* oxygen interstitial (O_i) in low-density amorphous InGaZnO4, density 5.24 g/cc, at a site where it rests at charge 0 as a peroxide ion, with O bonded to In at 2.14 Å, In at 2.15 Å, and O bonded to Zn at 2.04 Å, In at 2.28 Å: r²SCAN (remark: a learned potential made the glass; not checked against measurements, and a related check on crystals missed; one site in one model; includes a lasting rearrangement of the glass) (2-/0) CTL above the VBM 0.33 eV
* interstitial N2 in a-InGaZnO with In:Ga:Zn = 2:1:1, at a site beside a void where it rests at charge 0 as an N2 molecule, with N bonded to In at 2.53 Å, and N bonded to Zn at 2.36 Å, In at 2.61 Å, Fermi level at the conduction band minimum, against N2 gas: HSE (remark: a learned potential made the glass; not checked against measurements; without dispersion; one site in one model) formation energy in charge state 0 1.63 eV
* single Sn adatom on clean TiN(100): r2SCAN+rVV10 (remark: this method missed its lab check on barriers; the program warned about an electronic state) E_d (hopping, easiest direction) 0.786 eV
* the reaction Rh(acac)(cod)* → Rh(cod)* + acac* on Rh(111) precovered with 5.1 H per nm², 1.57 nm² cell, acac: acetylacetonate, cod: 1,5-cyclooctadiene: RPBE//rev-vdW-DF2 (remark: DFT didn't follow the whole path; an earlier saddle may be higher; the reactant is unbound in this method, so this means little) E_TS − E_IS, with the adsorbed reactant as initial state 0.24 eV